With rev-vdW-DF2, we obtain for a Hg substitutional on Al (5-fold site) in Al2Cu3CoTi2 [Pm, no. 6] (on 1 of 8 sublattice sites) a N(E) within ~0.4 eV of E_F of 0.705 states/eV per atom.
Calculations on Pt substituting for Ag (site 2 of 8) in Ag8CuIn5 [P3m1] (4.17% Pt) with HISS (remark: doubtful: the cells may differ in a second way, such as a distortion that only some of them made, so their differences needn't come from the stated change) yield a N(E) within ~0.4 eV of E_F of 0.251 states/eV per atom.
Calculations on a Re substitutional on Pd in Cu3Au-type Cu3Pd (on 1 of 8 sublattice sites) with HSE06 hybrid DFT yield a N(E) within ~0.4 eV of E_F of 0.322 states/eV per atom.
Calculations on Bi8In7Hf [C2, no. 5] (small pair separation) with DFT (PBEsol) yield a N(E) within ~0.4 eV of E_F of 0.504 states/eV per atom.
With r²SCAN+D3(BJ)-ATM, we obtain for a N substitutional on O (4-fold site) in Nb2La2O5S2 [I4/mmm, no. 139] (20% N doping) a N(E) within ~0.4 eV of E_F of 0.246 states/eV per atom.
With r2SCAN meta-GGA, we obtain for a Cd substitutional on Ga (site 1 of 2) in Ga3Cu11 [Pm, no. 6] (on 1 of 6 sublattice sites) a N(E) within ~0.4 eV of E_F of 0.284 states/eV per atom.
Calculations on a Sn substitutional on Cr in CrNbN [P4/nmm, no. 129] (on 1 of 8 sublattice sites) with rev-vdW-DF2 yield a N(E) within ~0.4 eV of E_F of 0.467 states/eV per atom.
With r2SCAN meta-GGA, we obtain for Rh3NiB2 [C2/m] a N(E) within ~0.4 eV of E_F of 0.573 states/eV per atom.
With HISS, we obtain for a neutral Pt interstitial in Ca2Pt4ZnSn3 [P-4m2] (30-atom cell) a N(E) within ~0.4 eV of E_F of 0.362 states/eV per atom.
Calculations on Sb substituting for Si (site 2 of 3) in Fe11Si5 [Pm-3m] (20% Sb) with r2SCAN meta-GGA yield a N(E) within ~0.4 eV of E_F of 0.625 states/eV per atom, a near-E_F spin polarization of -40.21 %, a total spin moment per cell of 23.92 μ_B and a maximum atom-resolved spin moment of 2.868 μ_B.
With optPBE-vdW, we obtain for a Ge substitutional on Ga in GaTaHfC [P-3m1, no. 164] (on 1 of 8 sublattice sites) a N(E) within ~0.4 eV of E_F of 0.330 states/eV per atom.
With r²SCAN+D3(BJ), we obtain for an I substitutional on S (site 1 of 5) in Ta2Hf3S5Se5 [P3m1, no. 156] (on 1 of 15 sublattice sites) a N(E) within ~0.4 eV of E_F of 0.307 states/eV per atom.